Computed values

At the harmonic transition-state theory on r²SCAN+rVV10//rev-vdW-DF2 level, cyclo[C(CHCH$_3$)CHCHCHCH](ads) + O(ads) → cyclo[C(CHCH$_2$)CHCHCHCH](ads) + OH(ads) on Ru(10$\bar{1}$1) (remark: the same calculation in rev-vdW-DF2 missed its lab check on barriers) shows a log10 of the forward reaction rate per site in s⁻¹ at unit coverages and 200 °C of 0.6, a log10 of the forward reaction rate per site in s⁻¹ at unit coverages and 300 °C of 2.7, a log10 of the forward reaction rate per site in s⁻¹ at unit coverages and 400 °C of 4.2 and a log10 of the reverse rate coefficient in s⁻¹ per surface site at 300 °C, for unit coverages of the reacting species of 3.4. At the harmonic transition-state theory on RPBE//rev-vdW-DF2 level, the dissociation of adsorbed CH$_2$CCH into adsorbed CHCCH and H on Mo(321) shows a log10 of the rate constant of the forward reaction in s⁻¹ at 200 °C of 8.3, a log10 of the rate constant of the forward reaction in s⁻¹ at 300 °C of 9.1, a log10 of the rate constant of the forward reaction in s⁻¹ at 400 °C of 9.7 and a log10 of the reverse rate coefficient in s⁻¹ per surface site at 300 °C, for unit coverages of the reacting species of 4.4.